First-principles data

[DD-PBE0 on r2SCAN geometries] interstitial Mo in a-SiN:H with 20 at.% H, mean over the most stable site of each cell (remark: not checked against measurements; the glass is a bond-switching model): (+/2+) defect level above the top of the valence band = 1.93 eV
[DD-r2SCAN] wurtzite gallium mononitride (space group No. 186), substitutional O on the N site next to H at an interstitial site, most stable configuration of each charge state (remark: the pair may not be bound; not checked against measurements): (0/2+) defect level above the top of the valence band = 2.29 eV, pressure coefficient of the (+2/0) charge transition level with respect to the valence band edge = -5 meV/GPa, pressure coefficient of the energy separation from the (+2/0) level up to the CBM = 42 meV/GPa
[DD-RSH-CAM] anatase (titanium(IV) oxide), substitutional P on the Ti site (remark: this method missed its lab check): (0/+) defect level above the top of the valence band = 4.26 eV, (0/+) defect level below the bottom of the conduction band = 0.40 eV
[r2SCAN+rVV10 with HSE06 band edges] monoclinic diarsenic triselenide, substitutional Al on the As site, 4e position, CN = 3 (Se), average neighbour distance 2.42 Å (remark: a charge may not be stable; a lower state may be missing): (2-/0) defect level above the top of the valence band = 1.81 eV, (2-/0) defect level below the bottom of the conduction band = 0.18 eV
[DD-r2SCAN] HfSiO4 (space group I41/amd), P on Si's site, net spin 1 μB at charge 0 and 0 μB at charge -1 (remark: one charge is never the lowest (negative U); it has rearranged away from the named sites): (-/0) defect level above the top of the valence band = 5.68 eV, (-/0) defect level below the bottom of the conduction band = 2.91 eV
[r²SCAN] elemental silicon-I, Mo at an interstitial site, most stable configuration of each charge state: (0/+) defect level above the top of the valence band = 0.08 eV, pressure coefficient of the (+1/0) charge transition level with respect to the valence band edge = -13 meV/GPa, pressure coefficient of the energy separation from the (+1/0) level up to the CBM = -4 meV/GPa; vs measured: Si (Fd-3m): defect level above the valence band = 0.28 eV (for Mo, donor, interstitial)
[G0W0@r2SCAN + r2SCAN relaxation energies] B4C (tetraboron carbide) (space group No. 8), substitutional S on the C site, substitutional site 2a, coordination number 6 with B ligands, mean bond length at the site 1.74 Å (remark: the host's gap may be too narrow; not converged with the cell's size; not checked against measurements): (0/2+) defect level above the top of the valence band = 1.86 eV, (-/0) defect level above the top of the valence band = 3.12 eV, (2-/-) defect level above the top of the valence band = 3.38 eV
[r²SCAN] extra copper atom in amorphous SiOₓ where x = 1.75, mean over the most stable site of each cell (remark: not checked against measurements; the glass is a bond-switching model; charge or spin leaves the guest in some cells; inside a band): (+/2+) defect level above the top of the valence band = -0.71 eV
[HSE] monoclinic hafnium(IV) oxide, substitutional Al on the Hf site next to H at an interstitial site, overall spin moment 1 μB when the defect charge is -1, 0 μB when it is -2, metastable arrangement when it is -2 (remark: one charge is never the lowest (negative U); one charge would lose its carrier to a band; depends on the cell's size): (2-/-) defect level above the top of the valence band = 5.79 eV, (2-/-) defect level below the bottom of the conduction band = -0.07 eV
[HSE06 + a hydrogenic model with r2SCAN's band mass] zinc-blende Ge0.5Si0.5, substitutional Na on the Ge site (remark: not converged with the cell's size): (-/0) defect level above the top of the valence band = 0.03 eV, (-/0) defect level below the bottom of the conduction band = 1.06 eV
[HSE] ZnInGaO4 (IGZO) (space group No. 160), substitutional Bi on the In site (remark: spin-orbit coupling matters here, and is left out; the host's gap may be too narrow): (0/2+) defect level above the top of the valence band = 1.60 eV, (0/2+) defect level below the bottom of the conduction band = 1.44 eV
[HSE] cubic gallium monoarsenide, As on the Ga site, total spin moment of 1 μB in the +1 charge state and 0 μB in the 0 charge state (remark: this level is far from its measurements): (0/+) defect level above the top of the valence band = 0.84 eV, (0/+) defect level below the bottom of the conduction band = 0.51 eV
[DD-RSH-CAM] ordered Hf0.5Zr0.5O2 (space group No. 2), substitutional Si on the Zr site, ordered alloy: (-/0) defect level above the top of the valence band = 5.36 eV, (-/0) defect level below the bottom of the conduction band = 1.15 eV, (2-/-) defect level above the top of the valence band = 5.67 eV, (2-/-) defect level below the bottom of the conduction band = 0.84 eV
[DD-RSH-CAM] ordered Sc0.125Al0.875N (space group No. 8), substitutional Zr on the Sc site, ordered alloy (remark: less sure for a partly filled d or f shell; a lower state may be missing; this method missed its lab check): (0/+) defect level above the top of the valence band = 5.36 eV, (0/+) defect level below the bottom of the conduction band = 0.65 eV
[DD-r2SCAN] α-quartz silicon(IV) oxide, Pt at an interstitial site, overall spin moment 1 μB when the defect charge is -1, 0 μB when it is -2, metastable arrangement when it is -1 (remark: one charge is never the lowest (negative U)): (2-/-) defect level above the top of the valence band = 6.23 eV, (2-/-) defect level below the bottom of the conduction band = 4.35 eV
[r2SCAN+rVV10] C adsorbed on free-standing monolayer 1T-SnS2 (remark: the same atoms are lower as another defect; such values missed their lab check): (+/2+) defect level above the top of the valence band = 0.24 eV, (+/2+) defect level below the bottom of the conduction band = 1.71 eV, (+2/+1) charge transition level relative to the vacuum level = -6.87 eV, (0/+) defect level above the top of the valence band = 1.07 eV, (0/+) defect level below the bottom of the conduction band = 0.88 eV, (+1/0) charge transition level relative to the vacuum level = -6.04 eV
[rev-vdW-DF2] Sb adsorbed on free-standing monolayer 1T-HfSe2 (remark: its spin or shape changed in this method; such values missed their lab check): (0/+) defect level above the top of the valence band = 0.37 eV, (0/+) defect level below the bottom of the conduction band = 0.19 eV, (+1/0) charge transition level relative to the vacuum level = -5.32 eV
[DD-r2SCAN] wurtzite aluminium nitride, substitutional Y on the Al site next to a vacancy on the Al sublattice, overall spin moment 2 μB when the defect charge is -1, 1 μB when it is -2, metastable arrangement when it is -2: (2-/-) defect level above the top of the valence band = 2.98 eV, (2-/-) defect level below the bottom of the conduction band = 3.67 eV
[rev-vdW-DF2] Si_S point defect in suspended monolayer 2H-MoS2 (remark: such values missed their lab check): (+/2+) defect level above the top of the valence band = -0.57 eV, (+/2+) defect level below the bottom of the conduction band = 2.29 eV, (+2/+1) charge transition level relative to the vacuum level = -6.73 eV, (0/+) defect level above the top of the valence band = -0.37 eV, (0/+) defect level below the bottom of the conduction band = 2.10 eV, (+1/0) charge transition level relative to the vacuum level = -6.53 eV
[r²SCAN] cubic yttrium sesquioxide (space group No. 206), substitutional Si on the Y site next to H at an interstitial site, most stable configuration of each charge state (remark: its two charges lie on unlike sites or axes; not checked against measurements): (0/2+) defect level above the top of the valence band = 2.79 eV, pressure coefficient of the (+2/0) charge transition level with respect to the valence band edge = 32 meV/GPa, pressure coefficient of the energy separation from the (+2/0) level up to the CBM = -5 meV/GPa
[DD-r2SCAN] c-boron nitride, substitutional C on the N site, most stable configuration of each charge state (remark: not checked against measurements): (-/0) defect level above the top of the valence band = 1.38 eV, pressure coefficient of the (0/-1) charge transition level with respect to the valence band edge = 0 meV/GPa, pressure coefficient of the energy separation from the (0/-1) level up to the CBM = 4 meV/GPa
[DD-r2SCAN] monoclinic zirconium(IV) oxide, substitutional Al on the Zr site, total spin moment of 2 μB in the +1 charge state and 1 μB in the 0 charge state (remark: the same atoms are lower as another defect; the host itself traps this carrier about as well): (0/+) defect level above the top of the valence band = 0.99 eV, (0/+) defect level below the bottom of the conduction band = 5.02 eV
[r2SCAN+rVV10] Cl on Se's site in free-standing monolayer WSe2 (2H) under 2% biaxial tension (remark: depends on the cell's size; a carrier spreads over the cell; such values missed their lab check): (0/+) defect level above the top of the valence band = 1.03 eV, (0/+) defect level below the bottom of the conduction band = 0.42 eV, (+1/0) charge transition level relative to the vacuum level = -4.41 eV
[HSE] 4H-carborundum, O at an interstitial site next to O at an interstitial site, most stable configuration of each charge state (remark: not checked against measurements): (2-/0) defect level above the top of the valence band = 2.38 eV, pressure coefficient of the (0/-2) charge transition level with respect to the valence band edge = 3 meV/GPa, pressure coefficient of the energy separation from the (0/-2) level up to the CBM = -1 meV/GPa
[HISS] alpha-Al2O3 (space group R-3c), interstitial O, net spin 0 μB at charge 0 and 1 μB at charge -1 (remark: one charge is never the lowest (negative U); this method missed its lab check): (-/0) defect level above the top of the valence band = 5.42 eV, (-/0) defect level below the bottom of the conduction band = 4.03 eV
[HSE] ordered In0.125Al0.875N (space group No. 8), substitutional Ti on the In site, ordered alloy (remark: less sure for a partly filled d or f shell; the host's gap may be too narrow; this method missed its lab check): (0/+) defect level above the top of the valence band = 3.57 eV, (0/+) defect level below the bottom of the conduction band = 0.98 eV
[HSE] C_S + V_S (same atomic plane) in a free-standing 2H-WS2 ML (remark: such values missed their lab check): (0/+) defect level above the top of the valence band = -0.21 eV, (0/+) defect level below the bottom of the conduction band = 2.58 eV, (+1/0) charge transition level relative to the vacuum level = -6.33 eV, (-/0) defect level above the top of the valence band = 1.29 eV, (-/0) defect level below the bottom of the conduction band = 1.07 eV, (0/-1) charge transition level relative to the vacuum level = -4.83 eV
[HISS] germanium-I, N substitutional, total spin moment of 0 μB in the +1 charge state and 1 μB in the 0 charge state (remark: this method missed its lab check): (0/+) defect level above the top of the valence band = 0.55 eV, (0/+) defect level below the bottom of the conduction band = 0.52 eV
[DD-RSH-CAM] ferroelectric lithium metaniobate (space group No. 161), substitutional Na on the Li site (remark: a charge may not be stable): (-/0) defect level above the top of the valence band = 5.63 eV, (-/0) defect level below the bottom of the conduction band = 0.67 eV
[r2SCAN+rVV10] a vacancy of Sn in free-standing monolayer SnO (remark: the same atoms are lower as another defect; an unsure charge correction; such values missed their lab check): (+/2+) defect level above the top of the valence band = -0.64 eV, (+/2+) defect level below the bottom of the conduction band = 4.05 eV, (+2/+1) charge transition level relative to the vacuum level = -6.49 eV
[G0W0@r2SCAN + r2SCAN relaxation energies] rock-salt magnesium monoxide, substitutional Bi on the Mg site (remark: spin-orbit coupling matters here, and is left out; the host's gap may be too narrow; not converged with the cell's size; not checked against measurements): (0/+) defect level above the top of the valence band = 6.88 eV
[DD-RSH-CAM] β-Si3N4 (space group P63/m), Zr on Si's site (remark: less sure for a partly filled d or f shell): (-/0) defect level above the top of the valence band = 5.16 eV, (-/0) defect level below the bottom of the conduction band = 1.73 eV, (2-/-) defect level above the top of the valence band = 5.85 eV, (2-/-) defect level below the bottom of the conduction band = 1.03 eV